- CuAu-I ordered In$_{0.5}$Ga$_{0.5}$As (P$\bar{4}$m2, tetragonal), Zn$_{Ga}$-Si$_{In}$ associate, In and Ga in alternate (001) planes (the real alloy is mostly random), charge 0, C1 symmetry, atom: the defect's Si, with 4 As as neighbours: DFT (r2SCAN) highest single-atom vibrational wavenumber with all other atoms frozen 337 1/cm, ν̃_E (intermediate-stiffness axis, all other atoms fixed) 321 1/cm, lowest vibrational wavenumber from the single-atom partial Hessian (all other atoms frozen) 320 1/cm
- HfO$_{2}$ (Pca2$_{1}$, orthorhombic), Zr$_{Hf}$-Si$_{Hf}$ associate, charge 0, C1 symmetry, atom: the defect's Si, with 5 O as neighbours: DFT (r2SCAN) highest single-atom vibrational wavenumber with all other atoms frozen 495 1/cm, ν̃_E (intermediate-stiffness axis, all other atoms fixed) 460 1/cm, lowest vibrational wavenumber from the single-atom partial Hessian (all other atoms frozen) 392 1/cm
- cubic Y$_{2}$O$_{3}$ (Ia$\bar{3}$, cubic), Si$_{Y}$-F$_{O}$ associate, charge -1, C1 symmetry, atom: the defect's Si, with 2 O as neighbours: DFT (r2SCAN) highest single-atom vibrational wavenumber with all other atoms frozen 489 1/cm, ν̃_E (intermediate-stiffness axis, all other atoms fixed) 430 1/cm, lowest vibrational wavenumber from the single-atom partial Hessian (all other atoms frozen) 205 1/cm
- zinc-blende GaSb, H$_{i}$-Be$_{Ga}$ associate, charge 0, C3v symmetry, atom: the defect's H, with 1 Be and 1 Sb as neighbours: DFT (r2SCAN) highest single-atom vibrational wavenumber with all other atoms frozen 1819 1/cm
- cubic diamond (C), N$_{C}$-Mg$_{C}$ associate, charge 0, Cs but nearly C3v symmetry, atom: the defect's N, with 3 C and 1 Mg as neighbours: HSE06 at r2SCAN's lattice highest single-atom vibrational wavenumber with all other atoms frozen 967 1/cm
- BN (F$\bar{4}$3m, cubic), C$_{B}$, charge +1, Td symmetry, atom: the defect's C, with 4 N as neighbours: HSE06 at r2SCAN's lattice highest single-atom vibrational wavenumber with all other atoms frozen 981 1/cm
- 4H-SiC (P6$_{3}$mc, hexagonal), O$_{i}$-C$_{i}$ associate, 4H polytype, charge -2, C1 symmetry, atom: the defect's C, with 1 O, 1 C and 2 Si as neighbours: DFT (r2SCAN) highest single-atom vibrational wavenumber with all other atoms frozen 1117 1/cm, ν̃_E (intermediate-stiffness axis, all other atoms fixed) 828 1/cm, lowest vibrational wavenumber from the single-atom partial Hessian (all other atoms frozen) 669 1/cm
- w-AlN, V$_{N}$-C$_{N}$ associate, charge +3, Cs symmetry, atom: the defect's C, with 4 Al as neighbours: RPBE at r2SCAN's lattice highest single-atom vibrational wavenumber with all other atoms frozen 779 1/cm